DFT results

| formula | space group | case | theory | remark | result | experiment |
|---|---|---|---|---|---|---|
| Sn₂BiSbSe₆ | R3, rhombohedral | - | r2SCAN+D3(BJ) | - | theoretical density 5.998 g/cc; ⟨d_NN⟩ 2.631 Å; cell parameter a 6.984 Å; unit-cell parameter c 20.49 Å; average distance from Bi to its 6 nearest neighbors 2.986 Å; average distance from Sb to its 6 nearest neighbors 2.927 Å | - |
| ScGaSi₂O₇ | C2, monoclinic | - | TASK | - | harmonic average of the effective mass of holes over crystal directions 2.420 m_0 | - |
| NbV₃O₁₀ | Pm, monoclinic | - | vdW-DF3-opt2 | - | computed largest gap near E_F 1.786 eV; computed energy gap between occupied and unoccupied states 1.786 eV | - |
| δ-chromium metal(001) surface | - | d_slab = 6.2 Å | DFT (LDA) | doubtful: it includes the strain energy of another functional's geometry | surface energy 3.9 J/m² | Cr (Im-3m): mean surface energy = 2.3 J/m² (solid-vapor, at the melting point) |
| MgCu₆Al | P-6m2, hexagonal | Zn atom occupying an Al lattice site, sublattice concentration 1/6 | DFT-r2SCAN | - | DOS within ~0.4 eV of E_F 0.285 states/eV per atom | - |
| ZrTiSe4 | P2/m | Sc substituting for Zr, 1 in 4 | DFT (LDA) | doubtful: it includes the strain energy of another functional's geometry | ΔE_sub -0.2 eV | - |
| NbV₃Se₈ | Imm2, orthorhombic | - | rVV10 | - | average distance from V to its 6 nearest neighbors 2.542 Å | - |
| BaCu₄Se₃ | Cmcm, orthorhombic | - | TM | - | computed energy gap between occupied and unoccupied states 0.000 eV | - |
| Y₃Au₇Ga₄ | P-1, triclinic | neutral missing Au atom (next to 6 Au, 2 Ga and 4 Y), 28-atom simulation cell, with respect to the elemental phases | PET-MAD-S 1.6 (machine-learned potential) | doubtful: a label or description may not fit the structure that was computed | energy of formation 0.8 eV | - |
| GaAl₃SbPAs₂ | Amm2, orthorhombic | - | PBEsol+D3 | - | polycrystalline shear wave velocity 3.068 km s⁻¹; Debye temperature (elastic) 355.9 K | - |
| NaSrVF₆ | P312, trigonal | neutral Na self-interstitial, calculated in a cell of 27 atoms | r2SCAN+D3(BJ) | - | total magnetic moment per cell 7 Bohr magnetons; max. atomic spin moment m_s 1.903 Bohr magnetons | - |
| Hf₂Ti₂VSe₁₀ | C2/m, monoclinic | 2D sheet, 1-layer slab | HSE06+D3(BJ) | - | net magnetization 0.1 Bohr magnetons per atom | - |
| Pt₂PdIn₄ | R-3m, rhombohedral | - | DFT-PBEsol | - | formation energy -0.4 eV/atom | - |
| Ba₂Ga₇Sn | P-4m2, tetragonal | - | DFT-r2SCAN | doubtful | DOS within ~0.4 eV of E_F 0.279 states/eV per atom | - |
| ZrCu2Si2 | I4/mmm | (100) surface, 7.4 Å film | r2SCAN+SOC | - | electron work function 4.7 eV | - |
| WCoGe(10-10) surface | P-62m, hexagonal | d_slab = 5.2 Å | DFT-r2SCAN | - | electron work function 4.5 eV | - |
| HfZrSn₂Se₈ | P-3m1, trigonal | I atom occupying a Se lattice site (site 2 of 4), sublattice concentration 1/24 | vdW-DF2 | doubtful | ΔE_sub -0.3 eV | - |
| zinc blende aluminum antimonide | - | Au atom occupying an Al lattice site, sublattice concentration 1/27 | PET-OMat-S (machine-learned potential) | - | ΔE_sub 1.1 eV | - |
| Ti₃W₂Zn | - | (110)-oriented film, t ≈ 9 Å, outermost Ti atoms replaced with V | DFT-PBEsol | - | electron work function 4.9 eV | - |
| AuCu | R-3m, rhombohedral | - | DFT-r2SCAN | - | DOS within ~0.2 eV of E_F 0.293 states/eV per atom; mean Fermi speed 11.74 10⁵ m/s | - |
| cubic Rb₂HgC₄N₄ | - | B atom occupying a C lattice site, sublattice concentration 1/16 | DD-r2SCANH | doubtful | computed largest gap near E_F 4.764 eV | - |
| CsSmS₂ | P6₃/mmc, hexagonal | - | SevenNet-l3i5 (machine-learned potential) | - | elastic stiffness constant C44 17.84 GPa; Poisson's ratio (Voigt–Reuss–Hill average) 0.270 | - |
| AcFI₂ | - | Br atom occupying an I lattice site in a sheet, sublattice concentration 1/18 | DFT-r2SCAN | - | ionization energy 7.0 eV | - |
| MgHf2O5 | Cmcm | (001) surface, 10.4 Å film | DFT-r2SCAN | - | CBM depth below vacuum 1.5 eV | - |